crystal & symmetry & functional & result \\
\hline
C$_{11}$H$_{11}$N$_{3}$S$_{2}$ & P$\bar{1}$, #2 & r2SCAN+rVV10 shifted to the HSE06 gap & refractive index at 589 nm in a direction 24° from the b axis 1.78; refractive index (589 nm, 40° from c) 1.97; refractive index at 589 nm in a direction 31° from the a axis 2.00 \\
thallium thorium selenide Tl$_{2}$ThSe$_{3}$ & C2/m, #12 & r2SCAN+rVV10 shifted to the HSE06 gap & n (λ = 589 nm, E nearly ⊥ ab) 3.07; n$_{b}$(589 nm) 3.10; refractive index at 589 nm in a direction 4° from the a axis 3.11 \\
Li$_{4}$HI$_{5}$ & Cm, #8 & r2SCAN+rVV10 shifted to the HSE06 gap & n$_{b}$(589 nm) 1.83; refractive index at 589 nm in a direction 42° from the a axis 1.84; refractive index (589 nm, 46° from c) 1.92 \\
calcium silver chloride Ca$_{2}$Ag$_{3}$Cl$_{8}$ & C2/m, #12 & r2SCAN+rVV10 shifted to the HSE06 gap & n$_{b}$(589 nm) 1.26; refractive index (589 nm, 18° from c) 1.57; refractive index at 589 nm in a direction 14° from the a axis 1.90 \\
potassium lithium plutonium selenide K$_{2}$Li$_{2}$PuSe$_{4}$ & C2/m, #12 & r2SCAN+rVV10 shifted to the HSE06 gap & refractive index (589 nm, 13° from c) 2.53; refractive index at 589 nm in a direction 33° from the a axis 2.69; n$_{b}$(589 nm) 2.84 \\
Br$_{2}$Cl$_{6}$K$_{3}$W & C2/m & r2SCAN+U+rVV10 shifted to the HSE06 gap & refractive index (589 nm, 3° from c) 1.78; index of refraction at 589 nm approximately perpendicular to the bc-plane 1.86; n$_{b}$(589 nm) 1.90 \\
Li$_{2}$PbGeBr$_{6}$ & R3, #146 & r2SCAN shifted to the HSE06 gap with spin–orbit coupling & refractive index for 589 nm light polarised normal to the c axis 2.30; refractive index along the c axis at 589 nm 2.27 \\
Gd$_{2}$Cu$_{2}$O$_{2}$TeS & P4mm, #99 & r2SCAN shifted to the HSE06 gap & refractive index for 589 nm light polarised normal to the c axis 3.04; refractive index along the c axis at 589 nm 2.89 \\
SrSbS2F & P-1 & r2SCAN+rVV10 shifted to the HSE06 gap & n (λ = 589 nm, E nearly ⊥ ab) 2.47; n$_{b}$(589 nm) 2.92; refractive index at 589 nm in a direction 7° from the a axis 3.19 \\
Sm2(C4O4)3·4H2O & P21/c & r2SCAN+rVV10 shifted to the HSE06 gap & refractive index (589 nm, 31° from c) 1.76; n$_{b}$(589 nm) 1.94; refractive index at 589 nm in a direction 18° from the a axis 2.05 \\
LaTiO3 & R-3c & r2SCAN+U shifted to the HSE06 gap & refractive index for 589 nm light polarised normal to the c axis 2.44; refractive index along the c axis at 589 nm 2.59 \\
potassium cobalt fluoride K$_{2}$Co$_{2}$F$_{7}$ & Ama2, #40 & r2SCAN+U shifted to the HSE06 gap & real part of the refractive index for E ∥ a at 589 nm 1.60; n$_{b}$(589 nm) 1.60; refractive index along the c axis at 589 nm 1.56 \\
RbGe2Br5 & Cmcm & r2SCAN+rVV10 shifted to the HSE06 gap & real part of the refractive index for E ∥ a at 589 nm 3.79; n$_{b}$(589 nm) 2.24; refractive index along the c axis at 589 nm 2.55 \\
hexagonal antiperovskite Ba$_{3}$SbN & - & r2SCAN+rVV10 shifted to the HSE06 gap & refractive index for 589 nm light polarised normal to the c axis 3.62; refractive index along the c axis at 589 nm 3.66 \\
K$_{2}$ZnBr$_{3}$Cl & P2$_{1}$/m, #11 & r2SCAN+rVV10 shifted to the HSE06 gap & refractive index at 589 nm in a direction 21° from the a axis 1.72; n$_{b}$(589 nm) 1.73; refractive index (589 nm, 40° from c) 1.73 \\
barium lutetium oxide BaLu$_{2}$O$_{4}$ & Pnma, #62 & r2SCAN shifted to the HSE06 gap & real part of the refractive index for E ∥ a at 589 nm 2.00; n$_{b}$(589 nm) 2.02; refractive index along the c axis at 589 nm 2.00 \\
cesium silver technetium fluoride CsAgTcF$_{6}$ & P$\bar{3}$1c, #163 & r2SCAN shifted to the HSE06 gap & refractive index for 589 nm light polarised normal to the c axis 1.52; refractive index along the c axis at 589 nm 1.49 \\
bismuth protactinium telluride BiPaTe$_{4}$ & P2/m, #10 & r2SCAN shifted to the HSE06 gap with spin–orbit coupling & n (λ = 589 nm, E nearly ⊥ ab) 3.70; n$_{b}$(589 nm) 4.62; refractive index at 589 nm in a direction 10° from the a axis 5.08 \\
cesium rubidium palladium sulfide CsRbPdS$_{2}$ & Imm2, #44 & r2SCAN+rVV10 shifted to the HSE06 gap & real part of the refractive index for E ∥ a at 589 nm 2.85; n$_{b}$(589 nm) 2.40; refractive index along the c axis at 589 nm 2.06 \\
barium strontium neptunium oxide Ba$_{2}$SrNpO$_{6}$ & P2$_{1}$/c, #14 & r2SCAN shifted to the HSE06 gap & refractive index (589 nm, 46° from c) 1.96; n$_{b}$(589 nm) 1.96; refractive index at 589 nm in a direction 11° from the a axis 1.97 \\
La$_{2}$GeTaN$_{5}$ & Cmc2$_{1}$, #36 & r2SCAN shifted to the HSE06 gap & real part of the refractive index for E ∥ a at 589 nm 3.16; n$_{b}$(589 nm) 2.91; refractive index along the c axis at 589 nm 2.88 \\
PuZnPO & R$\bar{3}$m, #166 & r2SCAN shifted to the HSE06 gap & refractive index for 589 nm light polarised normal to the c axis 3.13; refractive index along the c axis at 589 nm 3.23 \\
Hg$_{3}$PI$_{3}$ & Pm, #6 & r2SCAN+rVV10 shifted to the HSE06 gap & refractive index at 589 nm in a direction 31° from the a axis 2.97; refractive index (589 nm, 21° from c) 3.06; n$_{b}$(589 nm) 3.13 \\
Sr$_{2}$CrSbO$_{6}$ & P2$_{1}$/c, #14 & r2SCAN+U shifted to the HSE06 gap & index of refraction at 589 nm for light polarized almost perpendicular to the ac-plane 2.00; n(589 nm, E ⊥ ab) 2.00; refractive index at 589 nm in a direction 6° from the a axis 2.01 \\
RbBi(SO$_{4}$)$_{2}$ & R$\bar{3}$, #148 & r2SCAN shifted to the HSE06 gap with spin–orbit coupling & refractive index for 589 nm light polarised normal to the c axis 1.77; refractive index along the c axis at 589 nm 1.79 \\
potassium plutonium iodide KPuI$_{6}$ & R$\bar{3}$, #148 & r2SCAN+rVV10 shifted to the HSE06 gap & refractive index for 589 nm light polarised normal to the c axis 1.70; refractive index along the c axis at 589 nm 1.97 \\
Zn$_{2}$Se$_{3}$O$_{8}$ & C2/c, #15 & r2SCAN shifted to the HSE06 gap & refractive index at 589 nm in a direction 50° from the a axis 1.84; n$_{b}$(589 nm) 1.86; refractive index (589 nm, 38° from c) 2.03 \\
titanium vanadium chloride TiVCl$_{6}$ & P$\bar{3}$1m, #162 & r2SCAN+U+rVV10 shifted to the HSE06 gap & refractive index for 589 nm light polarised normal to the c axis 1.95; refractive index along the c axis at 589 nm 0.15 \\
Cs3Eu2Cl9 & P-3m1 & r2SCAN+rVV10 shifted to the HSE06 gap & refractive index for 589 nm light polarised normal to the c axis 1.85; refractive index along the c axis at 589 nm 1.84 \\
rubidium potassium platinum phosphide RbKPtP$_{2}$ & Cmcm, #63 & r2SCAN+rVV10 shifted to the HSE06 gap & real part of the refractive index for E ∥ a at 589 nm 2.98; n$_{b}$(589 nm) 3.45; refractive index along the c axis at 589 nm 3.79 \\
barium palladium iridium oxide Ba$_{2}$PdIrO$_{6}$ & C2/m, #12 & r2SCAN shifted to the HSE06 gap & RI (589 nm, ⊥ bc plane) 2.28; n$_{b}$(589 nm) 2.32; refractive index along the c axis at 589 nm 3.26 \\
CsScPuBr6 & C2 & r2SCAN+rVV10 shifted to the HSE06 gap & real part of the refractive index for E ∥ a at 589 nm 1.59; n$_{b}$(589 nm) 1.79; refractive index along the c axis at 589 nm 1.84 \\